First-principles data

- tetragonal GeO2, +4.5% shear strain between [001] and [100]: DFT-PBEsol frequency of the lowest Γ-point optical mode (negative values denote imaginary frequencies) 146.2 cm⁻¹
- PbCdSSe (space group P-6m2, No. 187): DFT-PBEsol frequency of the lowest Γ-point optical mode (negative values denote imaginary frequencies) 30.45 cm⁻¹
- AuAg3Se2 (space group R32, No. 155): DFT-PBEsol frequency of the lowest Γ-point optical mode (negative values denote imaginary frequencies) 55.80 cm⁻¹
- scheelite-type LuVO4 (space group I41/a): DFT-PBEsol frequency of the lowest Γ-point optical mode (negative values denote imaginary frequencies) 111.2 cm⁻¹, average ε∞ 5.338, directionally averaged long-wavelength refractive index 2.310, linear birefringence (e-ray index minus o-ray index) -0.123
- In7P4Sb3 (space group R3m, No. 160): PET-OMAD-S (machine-learned potential) frequency of the lowest Γ-point optical mode (negative values denote imaginary frequencies) 22.78 cm⁻¹, average lattice thermal conductivity at 300 K 5.490 W/mK, phonon thermal conductivity κph in the plane normal to c at 300 K 6.065 W/mK, c-axis component of the lattice thermal conductivity tensor at 300 K 4.340 W/mK, κl,avg (300 K, no isotope scattering) 5.502 W/mK
- V4CP2N (space group P-3m1, No. 164): DFT-PBEsol frequency of the lowest Γ-point optical mode (negative values denote imaginary frequencies) 151.7 cm⁻¹, phonon-limited in-plane resistivity ρab at 300 K 30.42 micro-ohm cm, ρc (phonon-limited, 300 K) 32.22 micro-ohm cm, λe-ph 0.585, electron mean free path λ (300 K) 3.669 nm
- BaY2O2 (space group I4/mmm): MACE-MPA-0 (machine-learned potential) frequency of the lowest Γ-point optical mode (negative values denote imaginary frequencies) 29.91 cm⁻¹
- PbRaSO6 (space group P312, No. 149): DFT-HSE06 frequency of the lowest Γ-point optical mode (negative values denote imaginary frequencies) 78.04 cm⁻¹
- VAgLiKTe4 (space group I-4, No. 82): PET-MAD-S 1.6+D3(BJ) (machine-learned potential) frequency of the lowest Γ-point optical mode (negative values denote imaginary frequencies) 36.57 cm⁻¹
- MgAs2O6 (space group P-31m, No. 162): DFT-HSE06 frequency of the lowest Γ-point optical mode (negative values denote imaginary frequencies) 204.2 cm⁻¹
- LaSb2O4Cl (space group P4/mmm, No. 123): PET-OMat-S+D3(BJ) (machine-learned potential) frequency of the lowest Γ-point optical mode (negative values denote imaginary frequencies) 59.99 cm⁻¹
- BaZnO2 (space group P3121), -2% uniaxial strain along [1-100]: DFT-HSE06 frequency of the lowest Γ-point optical mode (negative values denote imaginary frequencies) 70.12 cm⁻¹
- AuNi7 (space group Fm-3m, No. 225): DFT-PBEsol frequency of the lowest Γ-point optical mode (negative values denote imaginary frequencies) 104.7 cm⁻¹
- BiGaSe4 (space group Cmmm, No. 65): DFT-r2SCAN frequency of the lowest Γ-point optical mode (negative values denote imaginary frequencies) -69.47 cm⁻¹
- CuTi2Ge (space group P4/mmm, No. 123), -1% biaxial strain in the (001) plane: PET-OMat-S (machine-learned potential) frequency of the lowest Γ-point optical mode (negative values denote imaginary frequencies) 129.5 cm⁻¹
- SeOF2 (space group P1, No. 1), at 3 GPa: HSE06+D3(BJ) frequency of the lowest Γ-point optical mode (negative values denote imaginary frequencies) 130.1 cm⁻¹